Simulation summary

formula	symmetry	system	method	remark	result
GaSb	F4̄3m	shear displacement of 1/6[112̄] across the (111) slip plane, glide set, 2% biaxial tensile strain in the slip plane	DFT-r2SCAN	-	magnitude of the slip vector 2.554 Å
HF attack on a Si(GeH₃)₂F-GeH₃ cluster representing SiGe with Si–Ge bond rupture in aqueous medium	-	with 3 extra explicit water molecules and 1 M etchant, via an associative route	PBE0-D3(BJ)/SMD//B3LYP-D4	this method missed its lab check; the change with temperature is unreliable; ωB97M-V's barriers for Ge and SiGe are far above those from measured etch rates	per-bond log10 TST rate (rate in s⁻¹) for 1 M etchant at T = 80 °C -1.1